Al₂AsSb (R3m), Se(Sb) defect, 1 in 7 | PBEsol | unit-cell parameter a: 4.161 angstrom | c lattice constant: 20.46 angstrom | average of the 4 shortest interatomic distances from the doping site: 2.550 angstrom | atomic volume change ΔΩ/Ω_0: -1.814 %
fluorite-type nickel disilicide, Mn(Ni) defect, 1 in 8 | LDA | unit-cell parameter a: 5.339 angstrom | average of the 8 shortest interatomic distances from the doping site: 2.272 angstrom | atomic volume change ΔΩ/Ω_0: -1.067 %
BiSbSTe₂ (R3m) | PBE+D3(BJ) | unit-cell parameter a: 4.212 angstrom | c lattice constant: 28.71 angstrom | D_calc: 6.979 g/cm³ | avg. NN distance r_NN: 2.943 angstrom | mean interlayer d-spacing: 9.571 angstrom
silver subfluoride (Ag₂F) (P3̄m1) | r2SCAN | unit-cell parameter a: 2.995 angstrom | c lattice constant: 5.722 angstrom; vs experimental value: a = 2.989 Å (anti-CdI2 type)
ZrSn₂S₄Se₂ (P3m1), Nb(Zr) defect, 1 in 4 | PBE+D3(BJ) | unit-cell parameter a: 3.679 angstrom | c lattice constant: 17.58 angstrom | average of the 6 shortest interatomic distances from the doping site: 2.563 angstrom | atomic volume change ΔΩ/Ω_0: -1.504 %
GeSc₂Te₄ (I4̄m2) | PBE | unit-cell parameter a: 5.910 angstrom | c lattice constant: 11.72 angstrom | D_calc: 5.461 g/cm³ | avg. NN distance r_NN: 2.911 angstrom | mean Ge–neighbor distance (6 nearest neighbors): 2.962 angstrom
FeCo₆Pt₇ (P4/mmm), Pb(Pt) defect (site 3 of 4), 14.3% Pb | PBE | unit-cell parameter a: 2.770 angstrom | c lattice constant: 26.09 angstrom | average of the 12 shortest interatomic distances from the doping site: 2.888 angstrom | atomic volume change ΔΩ/Ω_0: 5.051 %
ScAlN2 (P3m1), Cd substituting for Al, 11.1% Cd | PBE | unit-cell parameter a: 3.390 angstrom | c lattice constant: 5.164 angstrom | average of the 4 shortest interatomic distances from the doping site: 2.280 angstrom | atomic volume change ΔΩ/Ω_0: 2.129 %
CoFe (Pm-3m) | LDA | unit-cell parameter a: 2.763 angstrom | D_calc: 9.038 g/cm³ | avg. NN distance r_NN: 2.393 angstrom | shortest nearest-neighbor distance: 2.393 angstrom; vs experimental value: a = 2.855 Å (CsCl type (B2)), density 8.23 g/cm³ (wairauite, calculated from X-ray cell)
GeSi₅C₂ (R3m) | PBEsol | unit-cell parameter a: 3.310 angstrom | c lattice constant: 36.42 angstrom | D_calc: 3.417 g/cm³ | avg. NN distance r_NN: 2.073 angstrom | shortest nearest-neighbor distance: 1.901 angstrom
GeSb₂SeTe₃, nanosheet | PBE | unit-cell parameter a: 4.203 angstrom | geometric thickness (center to center of the outermost atoms): 11.06 angstrom
Ca2InN (P21/m), O substituting for N, 1 in 8 | PBE | unit-cell parameter a: 3.498 angstrom | lattice parameter b: 5.013 angstrom | c lattice constant: 10.24 angstrom | average of the 6 shortest interatomic distances from the doping site: 2.459 angstrom | atomic volume change ΔΩ/Ω_0: -1.199 %
Cs2Mg2Br3I3 (P-6m2) | PBEsol | unit-cell parameter a: 7.938 angstrom | c lattice constant: 6.723 angstrom | D_calc: 4.231 g/cm³ | avg. NN distance r_NN: 2.995 angstrom | mean Cs–neighbor distance (12 nearest neighbors): 4.042 angstrom
WMoS₂Se₂ (Pm), N(S) defect (site 3 of 4), 12.5% N | PBE+D3(BJ) | unit-cell parameter a: 5.545 angstrom | lattice parameter b: 3.206 angstrom | c lattice constant: 12.48 angstrom | average of the 3 shortest interatomic distances from the doping site: 1.991 angstrom | atomic volume change ΔΩ/Ω_0: -0.707 %
AgAl₆ (C2/m) | PBEsol | unit-cell parameter a: 8.828 angstrom | lattice parameter b: 4.066 angstrom | c lattice constant: 6.411 angstrom | ∠(a, c) of the conventional cell: 96.50 °
La (lanthanum), (0001)-oriented slab, about 12 Å thick | PBEsol | unit-cell parameter a: 3.666 angstrom | avg. NN distance r_NN: 3.527 angstrom | geometric thickness (center to center of the outermost atoms): 8.785 angstrom
moncheite (platinum ditelluride), As(Te) defect, 1 in 18 | PBEsol | unit-cell parameter a: 4.028 angstrom | c lattice constant: 5.107 angstrom | average of the 3 shortest interatomic distances from the doping site: 2.576 angstrom | atomic volume change ΔΩ/Ω_0: -1.507 %
WMo₃S₆Se₂ (P3m1) | PBE+D3(BJ) | unit-cell parameter a: 3.181 angstrom | c lattice constant: 24.49 angstrom
VS₂ (vanadium disulfide), Bi(V) defect in a sheet, 1 in 12 | PBEsol | unit-cell parameter a: 3.216 angstrom | geometric thickness (center to center of the outermost atoms): 3.015 angstrom | average of the 6 shortest interatomic distances from the doping site: 2.601 angstrom | per-atom area change ΔA/A_0: 6.066 %
Zr₃NbN₄ (Cmmm) | PBEsol | unit-cell parameter a: 6.365 angstrom | lattice parameter b: 9.015 angstrom | c lattice constant: 3.191 angstrom
Ti₂AlC MAX phase | PBE | unit-cell parameter a: 3.067 angstrom | c lattice constant: 13.74 angstrom | D_calc: 3.998 g/cm³ | avg. NN distance r_NN: 2.305 angstrom | shortest nearest-neighbor distance: 2.109 angstrom; vs experimental value: a = 3.06, c = 13.62 Å (H phase, Cr2AlC type), density 4.11 g/cm³
In₂GaTe₃ (P3̄m1), Si(Ga) defect, 1 in 4 | PBE | unit-cell parameter a: 4.378 angstrom | c lattice constant: 10.59 angstrom | average of the 6 shortest interatomic distances from the doping site: 2.939 angstrom | atomic volume change ΔΩ/Ω_0: -0.865 %
B₃As₂Sb (P3m1), Te(As) defect (site 1 of 2), 1 in 8 | r2SCAN | unit-cell parameter a: 3.540 angstrom | c lattice constant: 8.604 angstrom | average of the 4 shortest interatomic distances from the doping site: 2.273 angstrom | atomic volume change ΔΩ/Ω_0: 2.401 %
TiPtSi2 (Pmn21), Ta substituting for Ti, 12.5% Ta | PBE | unit-cell parameter a: 3.562 angstrom | lattice parameter b: 5.534 angstrom | c lattice constant: 6.328 angstrom | average of the 10 shortest interatomic distances from the doping site: 2.743 angstrom | atomic volume change ΔΩ/Ω_0: 0.443 %